Relaxed structures from a DFT study of these cases:
- Pd in place of one Ni atom 1.4 Å below the Al-terminated NiAl(100) surface
- Pd in place of one Ni atom 4.3 Å below the Al-terminated NiAl(100) surface

They can include metastable forms, forms that only their symmetry keeps from distorting, and reference structures, such as a clean host or a free molecule. Many lattices were held, and may come from another functional. Learned potentials proposed many of the starting structures, and made any amorphous part.

A slab (40 Al, 31 Ni and 1 Pd atoms), relaxed in rev-vdW-DF2 with the first 24 atoms held:
72
Lattice="8.1419 0 0 0 8.1419 0 0 0 25" pbc="T T F"
Al 2.035 0 5.5
Al 6.106 0 5.5
Al 0 2.035 5.5
Al 4.071 2.035 5.5
Al 2.035 4.071 5.5
Al 6.106 4.071 5.5
Al 0 6.106 5.5
Al 4.071 6.106 5.5
Ni 0 0 6.939
Ni 4.071 0 6.939
Ni 2.035 2.035 6.939
Ni 6.106 2.035 6.939
Ni 0 4.071 6.939
Ni 4.071 4.071 6.939
Ni 2.035 6.106 6.939
Ni 6.106 6.106 6.939
Al 2.035 0 8.379
Al 6.106 0 8.379
Al 0 2.035 8.379
Al 4.071 2.035 8.379
Al 2.035 4.071 8.379
Al 6.106 4.071 8.379
Al 0 6.106 8.379
Al 4.071 6.106 8.379
Ni 0 0 9.841
Ni 4.071 0 9.838
Ni 2.037 2.034 9.834
Ni 6.104 2.034 9.834
Ni 0 4.071 9.823
Ni 4.071 4.071 9.841
Ni 2.037 6.108 9.834
Ni 6.104 6.108 9.834
Al 0 2.033 11.25
Al 2.038 4.071 11.25
Al 2.036 0 11.26
Al 6.106 0 11.26
Al 4.071 2.035 11.26
Al 6.104 4.071 11.25
Al 0 6.108 11.25
Al 4.071 6.107 11.26
Ni 0 4.071 12.637
Ni 0 0 12.68
Ni 4.071 0 12.684
Ni 2.029 2.042 12.681
Ni 6.113 2.042 12.681
Ni 4.071 4.071 12.68
Ni 2.029 6.1 12.681
Ni 6.113 6.1 12.681
Al 2.049 0 14.13
Al 6.094 0 14.13
Al 4.071 2.022 14.13
Al 0 2.06 14.128
Al 2.01 4.071 14.128
Al 6.131 4.071 14.128
Al 0 6.081 14.128
Al 4.071 6.119 14.13
Ni 0.001 0 15.468
Ni 4.07 4.07 15.467
Ni 2.028 2.043 15.644
Ni 6.113 2.042 15.645
Ni 2.029 6.1 15.643
Ni 6.113 6.1 15.645
Ni 4.072 8.141 15.632
Pd 8.14 4.072 15.987
Al 2.048 0 16.999
Al 6.096 0 17
Al 4.071 2.023 16.999
Al 4.071 6.117 17
Al 0 1.834 17.087
Al 2.237 4.071 17.088
Al 5.903 4.071 17.088
Al 0 6.31 17.089

A slab (40 Al, 31 Ni and 1 Pd atoms), relaxed in rev-vdW-DF2 with the first 24 atoms held:
72
Lattice="8.1419 0 0 0 8.1419 0 0 0 25" pbc="T T F"
Al 2.035 0 5.5
Al 6.106 0 5.5
Al 0 2.035 5.5
Al 4.071 2.035 5.5
Al 2.035 4.071 5.5
Al 6.106 4.071 5.5
Al 0 6.106 5.5
Al 4.071 6.106 5.5
Ni 0 0 6.939
Ni 4.071 0 6.939
Ni 2.035 2.035 6.939
Ni 6.106 2.035 6.939
Ni 0 4.071 6.939
Ni 4.071 4.071 6.939
Ni 2.035 6.106 6.939
Ni 6.106 6.106 6.939
Al 2.035 0 8.379
Al 6.106 0 8.379
Al 0 2.035 8.379
Al 4.071 2.035 8.379
Al 2.035 4.071 8.379
Al 6.106 4.071 8.379
Al 0 6.106 8.379
Al 4.071 6.106 8.379
Ni 0 0 9.839
Ni 4.071 0 9.818
Ni 2.04 2.04 9.84
Ni 6.102 2.04 9.84
Ni 0 4.071 9.818
Ni 4.071 4.071 9.843
Ni 2.04 6.102 9.839
Ni 6.102 6.102 9.84
Al 2.082 0 11.236
Al 6.06 0 11.236
Al 0 2.081 11.236
Al 0 6.06 11.236
Al 4.071 2.04 11.272
Al 2.04 4.071 11.272
Al 6.102 4.071 11.272
Al 4.071 6.102 11.272
Pd 0 0 12.721
Ni 4.071 0 12.694
Ni 2.039 2.039 12.704
Ni 6.103 2.039 12.704
Ni 0 4.071 12.694
Ni 4.071 4.071 12.706
Ni 2.039 6.103 12.704
Ni 6.103 6.103 12.704
Al 2.1 0 14.204
Al 6.041 0 14.203
Al 4.071 2.032 14.162
Al 0 2.1 14.203
Al 2.033 4.071 14.162
Al 6.11 4.071 14.162
Al 0 6.041 14.203
Al 4.071 6.109 14.162
Ni -0.001 0 15.616
Ni 4.072 4.071 15.632
Ni 4.07 0 15.744
Ni 2.038 2.039 15.667
Ni 6.103 2.038 15.666
Ni 0.001 4.071 15.743
Ni 2.039 6.103 15.666
Ni 6.104 6.102 15.667
Al 2.009 0 17.042
Al 6.132 0 17.041
Al 0 2.009 17.041
Al 4.071 2.052 17.033
Al 2.054 4.071 17.034
Al 6.091 4.07 17.034
Al 0 6.132 17.041
Al 4.072 6.089 17.034
